RuReO4 (I41md) was studied in DFT-PBEsol, where its cell volume per atom equals 10.5 Å³ per atom.
Within r²SCAN+rVV10, ClCrS (Pbcm, orthorhombic) is found to have a largest atomic magnetic moment of 2.61 μB, a magnetization of 0.00 T and a magnetic energy difference ΔE = E_other − EFM (lowest-energy other order) of -126.5 meV per magnetic atom.